Simulation summary

We ran GGA-PBEsol on the tetragonal TiSb2(101) surface [I4/mcm, no. 140] (slab thickness = 4.3 Å) and found that its density of states within about 0.2 eV of the Fermi energy is 0.938 states/eV per atom.

We ran GGA-PBEsol on the (001) surface of Ti2VN3 [I4/mmm] (6.3 Å film) and found that its density of states within about 0.2 eV of the Fermi energy is 0.524 states/eV per atom.

We ran GGA-PBEsol on the tetragonal CoPdGe(100) surface [P4/nmm, no. 129] (slab thickness = 3.6 Å) and found that its density of states within about 0.2 eV of the Fermi energy is 1.038 states/eV per atom, its spin polarisation in the vicinity of the Fermi level is -56.97 % and its largest single-site spin moment (m_max) is 1.406 μ_B.

When a film, in (11-20) orientation, of CdSnSb2 (approximately 7 Å thick, indexed in the ordered unit cell, with As on the outermost Sb sites) is calculated with PBE+D3(BJ) (remark: doubtful: the k-mesh, or the interpolation on it, may be too coarse), the density of states within about 0.2 eV of the Fermi energy is 0.473 states/eV per atom.